Calculated properties

r2SCAN+rVV10 run on Fe2Pt9Sc (space group P4/mmm, tetragonal), Co-on-Pt substitution (site 4 of 4), 11.1% Co substitution (remark: not the ground state) finished: density of states within about 0.4 eV of the Fermi level = 0.542 states/eV per atom, spin polarisation near the Fermi level = -9.21 %, net spin moment of the cell = 11.34 μB, largest spin moment on one atom = 3.612 μB
mBEEF run on Co5Fe7Pd2 (space group P4/mmm, tetragonal) (remark: doubtful: it includes the strain energy of another functional's geometry) finished: formation energy = -0.21 eV/atom
DFT-PBEsol run on RbAu2AsS4 (space group I222) (remark: without LO-TO splitting) finished: highest zone-center phonon = 372 cm-1
hybrid DFT (HSE06) run on Fe2GeO5 (space group Cmcm), (001) surface, 14.2 Å film finished: ionization potential = 7.88 eV
MACE-MPA-0 (machine-learned potential) run on B11 AuTi (space group P4/nmm, tetragonal), Cu-on-Ti substitution, substituted fraction x = 1/16 finished: substitution energy = 1.37 eV
HSEsol run on Mo3Ti(010) surface (space group Cmmm, orthorhombic), 6.7 Å slab finished: work function = 4.81 eV
hybrid DFT (HSE06) run on CdHg2Zn2Se5 (space group R3m) finished: formation energy = -0.60 eV/atom
hybrid DFT (HSE06) run on AsBiO5Sr (space group P-1, triclinic), neutral As vacancy, periodic cell with 32 atoms finished: mean outward shift of the defect site's first shell of neighbours = -0.388 Å, largest shift of a host atom = 1.669 Å